Relaxed structures from a DFT study of Bi on C's site in B4C (Cm)

They can include metastable forms and reference structures, such as a clean host or a free molecule. Learned potentials proposed many of the starting structures, and made any amorphous part.

A periodic cell (B96BiC23, charge +1), relaxed in r2SCAN with forces of up to 0.34 eV/Å left:
120
Lattice="-4.8622 0 8.8409 -8.7521 -5.594 -0.0004 8.7521 -5.594 0.0004" pbc="T T T"
B -0.018 -5.593 0.008
B 0.872 -9.747 0.502
B -3.519 -7.019 0.455
B 0.858 -7.029 0.524
B 5.262 -6.92 0.495
B 5.262 -4.264 0.494
B -3.516 -4.166 0.456
B 0.856 -4.155 0.524
B 0.876 -1.436 0.502
B -1.992 -9.345 1.314
B -1.999 -7.558 1.3
B -6.365 -6.505 1.332
B 2.358 -6.478 1.33
B -6.365 -4.681 1.328
B 2.359 -4.711 1.328
B -2 -3.629 1.302
B -1.99 -1.843 1.312
B -0.574 -10.29 1.389
B -4.994 -7.582 1.362
B 3.788 -7.403 1.375
B -0.593 -6.508 1.441
B -0.593 -4.676 1.439
B 3.785 -3.778 1.377
B -4.992 -3.6 1.366
B -0.573 -0.894 1.392
B -3.496 -7.286 2.096
B -3.495 -3.9 2.103
B 0.925 -9.762 2.243
B 5.319 -6.911 2.242
B 5.318 -4.273 2.242
B 0.927 -1.422 2.244
B 0.937 -7.018 2.272
B 0.936 -4.168 2.272
B -4.398 -8.5 2.844
B -2.549 -8.482 2.759
B -6.98 -5.591 2.758
B 1.82 -5.592 2.785
B -4.396 -2.683 2.845
B -2.548 -2.703 2.761
B -8.758 -5.591 2.859
B 0.043 -5.593 2.93
C 1.063 -8.396 3.092
C 5.457 -5.592 3.093
C 1.063 -2.79 3.09
Bi -3.492 -5.592 3.171
B -0.28 -8.402 3.565
B 4.114 -5.591 3.561
B -0.28 -2.781 3.563
C -1.617 -8.396 4.076
C -6.314 -5.592 4.132
C 2.777 -5.591 4.072
C -1.616 -2.784 4.077
C -5.093 -8.42 4.353
B 1.937 -8.372 4.403
C -9.448 -5.592 4.377
B 6.327 -5.593 4.407
C -5.091 -2.761 4.354
B 1.935 -2.815 4.402
C -0.568 -5.591 4.477
B -4.98 -5.597 4.618
B -2.145 -5.589 4.689
B -1.552 -9.759 4.934
B 2.833 -6.954 4.928
B 2.835 -4.229 4.928
B -1.549 -1.424 4.936
B -1.472 -7.082 5.011
B -6.038 -6.956 4.967
B -6.03 -4.231 4.968
B -1.476 -4.1 5.011
B -4.411 -9.259 5.723
B -4.422 -7.395 5.729
B -4.42 -3.79 5.737
B -4.411 -1.926 5.722
B -3.001 -10.27 5.833
B -8.809 -6.497 5.768
B 0.023 -6.506 5.812
B -8.808 -4.689 5.765
B 0.023 -4.682 5.809
B -3 -0.912 5.836
B -7.401 -7.498 5.887
B 1.408 -7.479 5.862
B -2.903 -4.689 5.949
B -7.399 -3.685 5.888
B 1.408 -3.705 5.862
B -2.903 -6.492 5.951
B -5.817 -9.803 6.673
B -1.492 -9.767 6.683
B -5.905 -6.976 6.727
B -1.424 -7.024 6.739
B -5.902 -4.206 6.729
B -1.423 -4.16 6.739
B -5.817 -1.379 6.674
B -1.491 -1.417 6.684
B -4.974 -8.363 7.196
B -9.372 -5.591 7.204
B -0.549 -5.591 7.236
B -4.973 -2.818 7.198
B -6.766 -8.431 7.322
B -11.167 -5.591 7.31
B -6.766 -2.753 7.323
B -2.35 -5.592 7.394
C -1.354 -8.397 7.506
C -5.76 -5.592 7.533
C 3.071 -5.591 7.471
C -1.353 -2.789 7.505
B -2.694 -8.388 7.99
B -7.103 -5.592 8.013
B 1.735 -5.585 7.966
B -2.693 -2.798 7.989
C -4.035 -8.377 8.487
C -8.441 -5.59 8.512
C 0.405 -5.589 8.485
C -4.034 -2.805 8.489
C -7.503 -8.439 8.776
B -0.493 -8.339 8.797
B -13.596 -5.592 8.809
C -11.875 -5.59 8.798
C -3.14 -5.591 8.832
B -0.493 -2.847 8.796
C -7.503 -2.742 8.776

A periodic cell (B96BiC23, charge -1), relaxed in r2SCAN with forces of up to 0.29 eV/Å left:
120
Lattice="-4.8622 0 8.8409 -8.7521 -5.594 -0.0004 8.7521 -5.594 0.0004" pbc="T T T"
B -8.705 -5.587 0.008
B -0.002 -5.583 0.012
C 1.729 -5.577 0.005
B -3.475 -7.027 0.472
B 0.882 -7.02 0.542
B 5.296 -6.907 0.496
B 5.319 -4.285 0.496
B -3.502 -4.162 0.481
B 0.856 -4.128 0.528
B 0.943 -9.774 0.57
B 0.767 -1.518 0.551
B -6.347 -6.83 0.944
B -1.95 -9.345 1.309
B -1.952 -7.549 1.32
B 2.373 -6.453 1.346
B 2.373 -4.688 1.332
B -1.976 -3.623 1.317
B -1.961 -1.825 1.323
B -0.548 -10.263 1.412
B -4.883 -7.662 1.354
B 3.826 -7.362 1.388
B -0.568 -6.494 1.447
B -0.58 -4.664 1.445
B 3.856 -3.807 1.38
B -4.955 -3.526 1.39
B -0.566 -0.858 1.435
B -6.282 -4.62 1.481
B -3.401 -7.256 2.123
B -3.446 -3.909 2.123
B 0.873 -9.701 2.313
B -7.697 -6.965 2.283
B 0.949 -6.982 2.289
B 5.348 -6.895 2.252
B 5.358 -4.278 2.254
B 0.941 -4.142 2.285
B -5.913 -5.992 2.373
B -2.502 -8.483 2.763
B 1.819 -5.563 2.803
B -2.521 -2.696 2.769
B -4.329 -8.496 2.859
B -8.814 -5.567 2.939
B 0.017 -5.566 2.926
B -4.351 -2.666 2.86
C 1.081 -8.322 3.127
C 5.474 -5.588 3.12
B -7.211 -5.472 3.135
C 1.092 -2.76 3.115
Bi -3.843 -5.578 3.252
B -0.269 -8.401 3.548
B 4.125 -5.586 3.578
B -0.258 -2.76 3.58
C -1.602 -8.393 4.092
C 2.787 -5.583 4.08
C -1.602 -2.778 4.092
C -6.162 -5.637 4.196
B -6.792 -8.402 4.439
C -5.051 -8.4 4.39
B 1.965 -8.368 4.426
C -9.493 -5.588 4.42
C -0.683 -5.577 4.445
C -5.052 -2.771 4.378
B -11.189 -5.592 4.454
B -2.329 -5.578 4.695
B 2.84 -6.945 4.95
B -5.895 -4.23 4.926
B 2.846 -4.231 4.95
B -1.556 -9.751 4.959
B -1.533 -7.053 5
B -5.947 -6.964 4.978
B -1.539 -4.107 5.019
B -1.554 -1.429 4.979
B -4.401 -9.286 5.773
B -4.406 -7.485 5.788
B -8.801 -6.504 5.798
B -0.029 -6.486 5.793
B -8.792 -4.694 5.773
B -0.04 -4.668 5.809
B -7.36 -3.691 5.843
B -4.401 -3.693 5.785
B -4.402 -1.897 5.773
B -2.992 -10.271 5.863
B -7.367 -7.506 5.883
B 1.4 -7.462 5.859
B 1.403 -3.717 5.872
B -2.996 -0.903 5.877
B -2.973 -6.5 5.971
B -2.971 -4.653 5.975
B -1.47 -9.756 6.698
B -5.848 -6.981 6.717
B -1.459 -7.005 6.737
B 2.925 -6.963 6.693
B -5.853 -4.215 6.681
B 2.931 -4.23 6.695
B -1.486 -1.43 6.737
B -1.492 -4.12 6.777
B -4.955 -8.4 7.229
B -9.357 -5.588 7.22
B -0.591 -5.574 7.232
B -4.961 -2.807 7.208
B -6.739 -8.425 7.323
B -11.167 -5.567 7.319
B -6.757 -2.777 7.303
B -2.377 -5.569 7.4
C -1.346 -8.377 7.517
C -5.735 -5.591 7.526
C 3.081 -5.593 7.519
C -1.404 -2.784 7.591
B -2.679 -8.401 8.022
B -7.079 -5.583 8.005
B 1.742 -5.6 7.981
C -4.012 -8.393 8.535
C -8.415 -5.587 8.525
C 0.401 -5.596 8.458
C -4.093 -2.808 8.502
B -2.61 -2.5 8.491
C -7.449 -8.452 8.781
B -0.468 -8.317 8.807
C -11.848 -5.564 8.792
B -0.391 -2.884 8.76
C -7.483 -2.75 8.777

A periodic cell (B96BiC23, charge -3), relaxed in r2SCAN with forces of up to 0.29 eV/Å left:
120
Lattice="-4.8622 0 8.8409 -8.7521 -5.594 -0.0004 8.7521 -5.594 0.0004" pbc="T T T"
B -0.002 -5.593 0.015
C 1.75 -5.58 0.005
B -3.476 -7.001 0.49
B 0.882 -7.024 0.542
B 5.278 -6.915 0.506
B 5.301 -4.258 0.509
B -3.501 -4.174 0.501
B 0.858 -4.152 0.518
B 0.919 -9.792 0.553
B 0.694 -1.589 0.574
B -6.41 -6.832 0.842
B -1.963 -9.314 1.318
B -1.971 -7.512 1.332
B 2.379 -6.46 1.345
B 2.383 -4.688 1.333
B -1.985 -3.642 1.322
B -1.976 -1.839 1.312
B -0.579 -10.263 1.415
B -4.919 -7.597 1.385
B 3.823 -7.381 1.398
B 3.844 -3.773 1.394
B -4.965 -3.549 1.421
B -0.597 -0.872 1.396
B -0.571 -6.488 1.454
B -0.577 -4.676 1.455
B -6.289 -4.643 1.507
B -3.445 -3.944 2.147
B -3.418 -7.204 2.151
B 0.866 -9.703 2.286
B -7.702 -6.967 2.267
B 0.955 -6.985 2.291
B 5.348 -6.901 2.252
B 5.345 -4.25 2.266
B 0.948 -4.147 2.283
B -6.011 -6.061 2.352
B -2.512 -8.455 2.771
B 1.832 -5.566 2.797
B -2.52 -2.708 2.771
B -4.332 -8.461 2.872
B 0.046 -5.57 2.943
B -8.892 -5.541 2.919
B -4.343 -2.676 2.866
C 1.083 -8.327 3.119
C 5.468 -5.58 3.108
B -7.298 -5.51 3.108
C 1.103 -2.768 3.109
Bi -3.826 -5.572 3.383
B 4.115 -5.569 3.546
B -0.261 -8.416 3.555
B -0.246 -2.72 3.569
C -1.59 -8.387 4.098
C 2.791 -5.588 4.086
C -1.583 -2.763 4.089
C -6.25 -5.659 4.155
B -6.79 -8.402 4.441
C -5.054 -8.388 4.391
C -9.529 -5.571 4.401
B -6.78 -2.785 4.418
C -5.051 -2.778 4.372
B -2.459 -11.172 4.455
C -0.573 -5.573 4.49
B -2.185 -5.569 4.673
B 2.848 -6.957 4.946
B -5.918 -4.265 4.897
B 2.853 -4.224 4.948
B -1.562 -9.74 4.962
B -1.486 -7.05 5.006
B -5.972 -6.949 4.963
B -1.484 -4.1 5.022
B -1.548 -1.411 4.974
B -4.396 -9.266 5.766
B -4.393 -7.455 5.763
B -8.801 -6.499 5.804
B 0.021 -6.49 5.821
B -8.797 -4.691 5.756
B 0.013 -4.666 5.834
B -7.361 -3.699 5.829
B -4.392 -3.723 5.758
B -4.394 -1.917 5.77
B -3 -10.261 5.856
B -7.369 -7.502 5.884
B 1.425 -7.473 5.865
B 1.423 -3.712 5.883
B -3 -0.903 5.877
B -2.922 -6.484 5.952
B -2.918 -4.662 5.958
B -5.809 -9.817 6.69
B -1.474 -9.752 6.692
B -5.846 -6.975 6.708
B -1.43 -7.003 6.747
B -5.854 -4.234 6.661
B -5.814 -1.384 6.686
B -1.487 -1.423 6.729
B -1.457 -4.116 6.781
B -4.951 -8.388 7.219
B -9.357 -5.585 7.212
B -0.555 -5.572 7.247
B -4.964 -2.837 7.192
B -6.735 -8.423 7.327
B -11.167 -5.548 7.314
B -6.757 -2.789 7.293
B -2.35 -5.568 7.396
C -1.349 -8.38 7.527
C -5.739 -5.594 7.53
C 3.076 -5.595 7.497
C -1.406 -2.777 7.589
B -2.681 -8.429 8.034
B 1.752 -5.595 8.013
B -7.072 -5.604 8.057
C -4.018 -8.396 8.532
C -8.428 -5.579 8.521
C 0.409 -5.586 8.497
C -4.109 -2.851 8.487
B -2.636 -2.484 8.468
C -7.465 -8.446 8.785
B -0.478 -8.333 8.824
B -13.564 -5.594 8.833
C -11.817 -5.54 8.782
C -7.49 -2.759 8.774
B -0.412 -2.847 8.777

A periodic cell (B96BiC23, charge -2, atomic moments summing to 0.6 μB), relaxed in r2SCAN with forces of up to 0.45 eV/Å left:
120
Lattice="-4.8622 0 8.8409 -8.7521 -5.594 -0.0004 8.7521 -5.594 0.0004" pbc="T T T"
B -8.708 -5.589 0.001
B -0.001 -5.587 0.014
C 1.738 -5.578 0.002
B -3.475 -7.015 0.479
B 0.883 -7.022 0.542
B 5.286 -6.913 0.503
B 5.311 -4.274 0.502
B -3.501 -4.17 0.493
B 0.858 -4.136 0.523
B 0.926 -9.784 0.563
B 0.734 -1.547 0.565
B -6.372 -6.832 0.899
B -1.957 -9.331 1.313
B -1.96 -7.533 1.325
B 2.378 -6.456 1.343
B 2.378 -4.687 1.33
B -1.982 -3.635 1.321
B -1.968 -1.834 1.318
B -0.566 -10.265 1.413
B -4.897 -7.633 1.364
B 3.825 -7.374 1.395
B 3.851 -3.791 1.386
B -4.96 -3.54 1.405
B -0.584 -0.865 1.416
B -0.567 -6.492 1.451
B -0.578 -4.67 1.451
B -6.286 -4.633 1.491
B -3.408 -7.231 2.133
B -3.446 -3.932 2.138
B 0.866 -9.702 2.299
B -7.692 -6.962 2.278
B 0.954 -6.984 2.289
B 5.348 -6.9 2.253
B 5.352 -4.265 2.26
B 0.947 -4.143 2.284
B -5.969 -6.02 2.37
B -2.506 -8.468 2.767
B 1.829 -5.564 2.798
B -2.522 -2.705 2.771
B -4.33 -8.479 2.864
B -8.859 -5.553 2.931
B 0.036 -5.569 2.935
B -4.346 -2.675 2.865
C 1.082 -8.324 3.123
C 5.471 -5.585 3.114
B -7.263 -5.491 3.126
C 1.099 -2.762 3.111
Bi -3.834 -5.578 3.321
B -0.266 -8.413 3.548
B 4.122 -5.58 3.565
B -0.251 -2.739 3.572
C -1.595 -8.39 4.095
C 2.789 -5.585 4.083
C -1.591 -2.771 4.09
C -6.214 -5.643 4.182
B -6.791 -8.401 4.44
C -5.053 -8.393 4.389
B 1.967 -8.371 4.424
C -9.513 -5.58 4.412
C -5.054 -2.774 4.375
B -2.449 -11.179 4.456
C -0.628 -5.574 4.466
B -2.259 -5.572 4.677
B 2.843 -6.949 4.95
B -5.909 -4.244 4.914
B 2.849 -4.227 4.949
B -1.561 -9.746 4.962
B -5.962 -6.953 4.971
B -1.509 -7.05 5
B -1.511 -4.103 5.019
B -1.552 -1.421 4.977
B -4.399 -9.276 5.768
B -4.4 -7.47 5.774
B -8.802 -6.501 5.8
B -0.003 -6.488 5.805
B -8.795 -4.693 5.765
B -0.013 -4.667 5.819
B -7.362 -3.693 5.838
B -4.397 -3.707 5.77
B -4.399 -1.907 5.771
B -2.996 -10.266 5.86
B -7.368 -7.504 5.885
B 1.412 -7.466 5.865
B 1.413 -3.715 5.878
B -3 -0.903 5.877
B -2.947 -6.491 5.957
B -2.945 -4.657 5.963
B -5.814 -9.82 6.692
B -1.473 -9.754 6.696
B -5.846 -6.978 6.712
B -1.445 -7.004 6.739
B -5.853 -4.221 6.672
B -5.82 -1.375 6.691
B -1.486 -1.427 6.732
B -1.474 -4.119 6.777
B -4.951 -8.393 7.223
B -9.358 -5.588 7.216
B -0.572 -5.574 7.238
B -4.96 -2.82 7.201
B -6.736 -8.425 7.325
B -11.169 -5.561 7.318
B -6.756 -2.781 7.3
B -2.363 -5.569 7.395
C -1.348 -8.378 7.522
C -5.736 -5.591 7.529
C 3.077 -5.593 7.508
C -1.403 -2.782 7.589
B -2.68 -8.414 8.031
B -7.077 -5.591 8.022
B 1.747 -5.6 8.002
C -4.015 -8.395 8.534
C -8.42 -5.584 8.522
C 0.403 -5.593 8.478
C -4.096 -2.823 8.495
B -2.615 -2.492 8.483
C -7.454 -8.45 8.782
B -0.474 -8.326 8.816
C -11.837 -5.561 8.788
B -0.398 -2.868 8.766
C -7.487 -2.755 8.776

A periodic cell (B96BiC23, atomic moments summing to 0.7 μB), relaxed in r2SCAN with forces of up to 0.27 eV/Å left:
120
Lattice="-4.8622 0 8.8409 -8.7521 -5.594 -0.0004 8.7521 -5.594 0.0004" pbc="T T T"
B -8.72 -5.586 0.005
B -0.009 -5.58 0.015
C 1.722 -5.576 0.008
B -3.478 -7.027 0.471
B 0.872 -7.017 0.545
B 5.284 -6.919 0.504
B 5.32 -4.29 0.5
B -3.511 -4.171 0.488
B 0.854 -4.126 0.53
B 0.745 -1.508 0.539
B 0.928 -9.761 0.557
B -6.347 -6.836 0.897
B -1.957 -9.339 1.32
B -4.893 -7.673 1.338
B -1.963 -7.54 1.333
B 2.369 -4.691 1.334
B -1.988 -3.635 1.33
B -1.97 -1.836 1.337
B -0.556 -10.259 1.429
B 3.811 -7.373 1.397
B 2.365 -6.455 1.35
B 3.849 -3.814 1.377
B -4.975 -3.547 1.405
B -0.569 -0.853 1.447
B -0.576 -6.488 1.454
B -0.585 -4.663 1.451
B -6.339 -4.626 1.476
B -3.434 -7.264 2.13
B -3.473 -3.913 2.142
B 0.865 -9.679 2.309
B -7.684 -6.963 2.274
B 0.942 -6.976 2.292
B 5.34 -6.9 2.257
B -5.942 -6.076 2.319
B 5.352 -4.282 2.256
B 0.941 -4.139 2.287
B -2.512 -8.481 2.772
B 1.819 -5.561 2.806
B -2.53 -2.701 2.781
B -4.339 -8.509 2.865
B -8.798 -5.551 2.94
B 0.018 -5.563 2.932
B -4.363 -2.662 2.871
C 1.069 -8.317 3.132
C 5.473 -5.591 3.122
B -7.152 -5.429 3.062
C 1.093 -2.751 3.111
Bi -3.822 -5.582 3.27
B -0.277 -8.377 3.579
B 4.125 -5.587 3.585
B -0.257 -2.763 3.584
C -1.614 -8.388 4.099
C -6.017 -5.635 4.129
C 2.784 -5.582 4.083
C -1.601 -2.781 4.095
B -6.791 -8.395 4.436
C -5.052 -8.409 4.389
B 1.964 -8.365 4.427
B -11.181 -5.593 4.449
C -9.479 -5.585 4.42
C -5.053 -2.761 4.382
C -0.673 -5.577 4.451
B -2.308 -5.577 4.711
B -5.874 -4.216 4.914
B -1.553 -9.749 4.962
B -1.53 -7.055 5.012
B -5.918 -6.965 4.966
B 2.839 -6.94 4.954
B 2.843 -4.232 4.952
B -1.53 -4.104 5.026
B -1.548 -1.43 4.978
B -4.399 -9.289 5.771
B -4.397 -7.489 5.792
B -8.792 -6.498 5.794
B -0.024 -6.49 5.798
B -8.787 -4.691 5.773
B -0.033 -4.669 5.812
B -7.353 -3.699 5.836
B -4.392 -3.687 5.786
B -4.4 -1.893 5.775
B -2.988 -10.272 5.859
B -7.356 -7.489 5.871
B 1.401 -7.468 5.864
B 1.403 -3.708 5.871
B -2.991 -0.903 5.875
B -2.969 -6.5 5.978
B -2.966 -4.651 5.981
B -1.467 -9.755 6.701
B -5.841 -6.973 6.711
B -1.455 -7.007 6.746
B -5.846 -4.219 6.677
B 2.928 -4.225 6.695
B -5.829 -1.372 6.697
B -1.477 -1.431 6.732
B -1.481 -4.127 6.776
B -4.954 -8.396 7.225
B -9.353 -5.587 7.221
B -0.588 -5.578 7.237
B -4.956 -2.806 7.208
B -6.737 -8.412 7.321
B -11.161 -5.568 7.316
B -6.758 -2.789 7.308
B -2.377 -5.569 7.406
C -1.347 -8.381 7.522
C -5.735 -5.588 7.525
C 3.072 -5.589 7.518
C -1.386 -2.79 7.577
B -2.684 -8.386 8.012
B -7.079 -5.583 8.006
B 1.731 -5.605 7.972
C -4.016 -8.386 8.533
C -8.416 -5.59 8.532
C 0.398 -5.606 8.468
C -4.078 -2.803 8.5
B -2.592 -2.502 8.455
C -7.449 -8.444 8.785
B -0.483 -8.328 8.817
C -11.875 -5.561 8.787
B -0.386 -2.892 8.753
C -7.492 -2.762 8.787

A periodic cell (B96BiC23, charge +3), relaxed in r2SCAN with forces of up to 0.37 eV/Å left:
120
Lattice="-4.8622 0 8.8409 -8.7521 -5.594 -0.0004 8.7521 -5.594 0.0004" pbc="T T T"
C 1.736 -5.592 0.033
B 0.018 -5.592 0.058
B -3.476 -7.001 0.418
B -3.473 -4.187 0.416
B 0.873 -9.751 0.506
B 0.863 -7.044 0.537
B 5.257 -6.923 0.484
B 5.257 -4.262 0.483
B 0.86 -4.138 0.539
B 0.876 -1.431 0.504
B -1.987 -9.341 1.312
B -4.978 -7.569 1.322
B -1.999 -7.538 1.303
B -6.36 -6.508 1.305
B -6.36 -4.678 1.303
B 2.359 -4.704 1.348
B -4.977 -3.616 1.325
B -1.998 -3.649 1.304
B -1.986 -1.849 1.309
B -0.559 -10.29 1.403
B 3.79 -7.413 1.368
B -0.604 -6.51 1.429
B 2.359 -6.486 1.352
B -0.604 -4.672 1.425
B 3.788 -3.769 1.37
B -0.558 -0.893 1.405
B -3.489 -7.233 2.091
B -3.487 -3.955 2.093
B 5.317 -6.915 2.229
B 5.316 -4.27 2.227
B 0.954 -1.416 2.249
B 0.952 -9.768 2.25
B 0.921 -7.019 2.277
B 0.922 -4.166 2.278
B -2.562 -8.463 2.744
B -2.561 -2.723 2.746
B -4.384 -8.487 2.82
B -6.898 -5.591 2.764
B 1.796 -5.593 2.799
B -4.382 -2.698 2.821
B -8.711 -5.592 2.876
B -0.008 -5.593 2.903
C 1.052 -8.396 3.085
C 5.449 -5.593 3.081
C 1.055 -2.789 3.083
Bi -3.928 -5.595 3.247
B -0.299 -8.408 3.543
B 4.103 -5.594 3.536
B -0.296 -2.772 3.539
C -1.641 -8.387 4.064
C -5.979 -5.592 4.069
C 2.769 -5.592 4.071
C -1.637 -2.793 4.064
C -5.092 -8.397 4.339
C -5.092 -2.786 4.34
B 1.925 -8.377 4.388
C -9.45 -5.592 4.357
C -0.714 -5.589 4.414
B 6.321 -5.593 4.391
B 1.927 -2.811 4.386
B -2.337 -5.589 4.621
B -1.561 -9.757 4.918
B 2.821 -6.954 4.919
B -5.974 -6.949 4.874
B -5.972 -4.238 4.877
B 2.824 -4.233 4.918
B -1.559 -1.427 4.917
B -1.539 -7.072 4.958
B -1.539 -4.111 4.958
B -4.407 -9.295 5.742
B -4.487 -7.495 5.748
B -8.812 -6.491 5.725
B -8.811 -4.696 5.724
B -4.408 -1.889 5.745
B -2.988 -10.281 5.833
B -7.403 -7.478 5.818
B 1.374 -7.477 5.839
B -0.054 -6.51 5.772
B -0.051 -4.681 5.771
B -7.403 -3.704 5.82
B -4.486 -3.689 5.753
B 1.376 -3.708 5.84
B -2.988 -0.902 5.835
B -2.965 -6.492 5.951
B -2.955 -4.684 5.951
B -4.411 -5.561 6.348
B -1.475 -9.768 6.669
B -5.927 -7.038 6.672
B -1.471 -7.031 6.733
B 2.904 -6.953 6.67
B -1.465 -4.153 6.733
B 2.91 -4.229 6.666
B -5.925 -4.144 6.676
B -1.474 -1.417 6.668
B -4.991 -8.404 7.209
B -9.33 -5.592 7.178
B -0.574 -5.591 7.211
B -4.992 -2.774 7.214
B -6.801 -8.443 7.312
B -11.14 -5.593 7.312
B -6.801 -2.741 7.316
C -5.518 -5.59 7.442
C -1.367 -8.397 7.488
B -2.351 -5.593 7.454
C 3.051 -5.589 7.488
C -1.364 -2.789 7.49
B -6.972 -5.602 7.736
B -2.695 -8.428 8.016
B 1.717 -5.587 7.99
B -2.692 -2.755 8.018
C -8.276 -5.593 8.418
C -4.046 -8.379 8.488
C 0.371 -5.592 8.459
C -4.044 -2.802 8.489
C -7.507 -8.432 8.769
B -0.487 -8.344 8.779
B -13.591 -5.592 8.81
C -11.87 -5.59 8.789
B -0.487 -2.843 8.779
C -7.506 -2.75 8.77

A periodic cell (B96BiC23, charge +2, atomic moments summing to 0.6 μB), relaxed in r2SCAN with forces of up to 0.26 eV/Å left:
120
Lattice="-4.8622 0 8.8409 -8.7521 -5.594 -0.0004 8.7521 -5.594 0.0004" pbc="T T T"
B 0.011 -5.593 0.034
C 1.743 -5.593 0.028
B -3.471 -6.991 0.42
B -3.47 -4.195 0.418
B 0.871 -9.751 0.501
B 0.864 -7.04 0.528
B 5.261 -6.928 0.491
B 5.263 -4.258 0.489
B 0.861 -4.144 0.531
B 0.874 -1.433 0.501
B -1.987 -9.332 1.317
B -4.975 -7.564 1.325
B -2 -7.529 1.307
B -6.364 -6.508 1.306
B -6.365 -4.68 1.303
B 2.36 -4.704 1.347
B -2 -3.659 1.31
B -4.975 -3.622 1.327
B -1.987 -1.858 1.316
B -0.563 -10.29 1.398
B 3.792 -7.417 1.37
B -0.601 -6.507 1.422
B 2.359 -6.486 1.35
B -0.602 -4.678 1.42
B 3.791 -3.766 1.372
B -0.563 -0.896 1.4
B -3.491 -7.218 2.099
B -3.49 -3.972 2.101
B 0.945 -9.766 2.245
B 5.316 -6.922 2.234
B 5.317 -4.265 2.231
B 0.947 -1.42 2.244
B 0.919 -7.018 2.271
B 0.92 -4.169 2.273
B -2.564 -8.454 2.749
B -4.384 -8.483 2.824
B -6.912 -5.593 2.759
B 1.797 -5.595 2.796
B -4.384 -2.707 2.823
B -2.563 -2.733 2.751
B -8.718 -5.593 2.869
B -0.004 -5.594 2.902
C 1.042 -8.396 3.081
C 5.444 -5.593 3.083
C 1.048 -2.791 3.08
Bi -3.954 -5.592 3.286
B -0.306 -8.396 3.547
B 4.1 -5.596 3.548
B -0.299 -2.784 3.548
C -1.644 -8.383 4.073
C -6.012 -5.598 4.065
C 2.764 -5.597 4.072
C -1.639 -2.798 4.071
C -5.088 -8.395 4.345
C -5.098 -2.799 4.341
B 1.913 -8.382 4.392
C -9.453 -5.593 4.356
C -0.707 -5.592 4.418
B 6.319 -5.594 4.393
B 1.923 -2.808 4.389
B -2.329 -5.584 4.632
B -1.564 -9.756 4.919
B -5.982 -6.958 4.877
B 2.817 -6.958 4.92
B -5.982 -4.237 4.872
B 2.819 -4.236 4.92
B -1.561 -1.429 4.918
B -1.554 -7.065 4.976
B -1.547 -4.116 4.975
B -4.414 -9.3 5.738
B -4.473 -7.5 5.747
B -8.814 -6.495 5.726
B -8.813 -4.698 5.725
B -4.41 -1.89 5.743
B -2.994 -10.281 5.833
B -7.404 -7.486 5.823
B 1.375 -7.474 5.839
B -0.046 -6.506 5.775
B -0.041 -4.685 5.776
B -7.401 -3.707 5.824
B -4.478 -3.677 5.755
B 1.378 -3.714 5.84
B -2.993 -0.902 5.834
B -2.96 -6.489 5.97
B -2.929 -4.686 5.986
B -4.433 -5.494 6.267
B -1.476 -9.768 6.669
B -5.924 -7.034 6.665
B -1.46 -7.018 6.746
B 2.897 -6.953 6.666
B -1.446 -4.162 6.749
B 2.903 -4.227 6.664
B -5.924 -4.142 6.676
B -1.476 -1.417 6.67
B -4.984 -8.404 7.196
B -9.335 -5.593 7.181
B -0.549 -5.594 7.223
B -4.989 -2.768 7.206
B -6.792 -8.432 7.313
B -11.143 -5.593 7.31
B -6.793 -2.748 7.32
C -5.512 -5.588 7.416
C -1.36 -8.397 7.492
B -2.321 -5.594 7.457
C 3.059 -5.589 7.479
C -1.357 -2.786 7.496
B -6.979 -5.591 7.667
B -2.692 -8.421 8.005
B 1.73 -5.587 7.98
B -2.689 -2.762 8.011
C -8.269 -5.592 8.408
C -4.042 -8.38 8.482
C 0.395 -5.593 8.473
C -4.04 -2.803 8.484
C -7.503 -8.428 8.774
B -0.483 -8.348 8.783
B -13.594 -5.593 8.806
C -11.872 -5.591 8.789
C -7.504 -2.754 8.776
B -0.48 -2.838 8.785
